Computed values

Task: estimate the ωB97M-V//r2SCAN+rVV10 result for the reaction [C2H3O2]* + HfCp(NMe2)3 → NMe2* + [C2H3O2]Hf(C5H5)(NMe2)2 (HfCp(NMe2)3 = (cyclopentadienyl)tris(dimethylamido)hafnium) at a full inhibitor layer of acetic acid (bound by AcOH + OH* → C2H3O2* + H2O; 3.4 per nm²), less one molecule per cell, on amorphous SiO2 with 4.1 OH per nm² (1.45 nm² cell) (remark: not checked against measurements; an unconfirmed saddle; one patch of a glass that a learned potential made; the slab has a lower form).
Answer: transition-state energy (relative to the separated reactants) 0.02 eV and activation barrier (from the adsorbed state) 1.04 eV